Calculated properties

At the HSE06 level, Ir1 Li1 Sn1 Th1 (space group F-43m, no. 216) shows a calculated least direct gap of 1.85 eV.
At the r2SCAN level, Ge1 Na1 P1 (space group P6_3mc, no. 186) shows a net magnetic moment of 0.0 μB per atom.
At the PBE level, Cr3RhN (space group Pm-3m) shows a largest atomic moment of 1.42 μB, a magnetisation of 0.16 T, a size of the spin polarisation at Fermi level of 18 % and a lead of parallel spins over the best other order of -52 meV per magnetic atom.
At the a test of r2SCAN+U's magnetic order (no splitting calculated) level, F12 Fe2 Li3 Ni1 (space group I4_1md, no. 109) shows a mean altermagnetic splitting in HSE06 of 0.000 eV.
At the r2SCAN+D3 level, CuTe2I (space group C2221) shows a formation energy of -0.1 eV per atom.
At the PBE level, Ni2 Sc3 Si2 (space group C2/m, no. 12) shows a net magnetic moment of 0.0 μB per atom.
At the r2SCAN level, In2 Lu1 Rh3 (space group P-3m1, no. 164) shows a net magnetic moment of 0.0 μB per atom.
According to PBEsol with Hubbard-I f levels, Eu1 La1 O2 Se1 (space group I4mm, no. 107) has a calculated gap in the Hubbard-I limit, where it is zero or a 4f level sets it of 2.2 eV.
At the HSE06 level, Br4 Hf1 (space group P2/c, no. 13) shows a calculated band gap of 4.2 eV.
According to PBEsol, RbBF4 (space group Pnma) (compare: elements) has a band gap in PBEsol of 7.89 eV.
At the r2SCAN+U level, Ag1 Co1 Cs2 F6 (space group I4/mmm, no. 139) shows a formation energy of -2.4 eV per atom.
According to r2SCAN, LiAgGaF6 (space group C2/c) has a formation energy of -2.4 eV per atom.
According to r2SCAN+U, MnSO4·H2O (space group C2/c) has a density of 2.91 g/cm³ and an energy above competing phases of -20 meV/atom. When MnSO4·H2O (C2/c) is measured, the density is 2.95 g/cm³ (monoclinic, 298 K).
According to r2SCAN+rVV10, Cl8 N1 W2 (space group P-1, no. 2) has a volume of 24 Å³ per atom.
At the r2SCAN level, Ni2 Sn1 Zr2 (space group P4/mbm, no. 127) shows a formation energy of -0.6 eV per atom.
According to PBE, Ca2Ni3B6 (space group Cmmm) has a formation energy of -0.3 eV per atom.
At the HSE06 level, Rb2 S5 Tl8 (space group C2/m, no. 12) shows a calculated band gap of 0.9 eV.
According to r2SCAN+rVV10, Cs1 Se5 Ta1 (space group Cmc2_1, no. 36) has a net magnetic moment of 0.0 μB per atom.
According to r2SCAN, O6 Os1 Sc1 Sr2 (space group P2_1/m, no. 11) has a net magnetic moment of 0.0 μB per atom.
At the HSE06 level, F6 Si1 Sr1 (space group Fm-3m, no. 225) shows a calculated least direct gap of 9.32 eV.
According to PBE, Ba1 Ru1 Si1 (space group P4/nmm, no. 129) has a formation energy of -0.6 eV per atom.
At the r2SCAN+rVV10 level, Au1 O1 (space group C2/m, no. 12) shows a net magnetic moment of 0.0 μB per atom.
According to r2SCAN, Au2 Cs1 O2 Rb1 (space group Fmm2, no. 42) has a net magnetic moment of 0.0 μB per atom.
According to PBE, O1 S1 Zr1 (space group Pmmn, no. 59) has a formation energy of -2.4 eV per atom.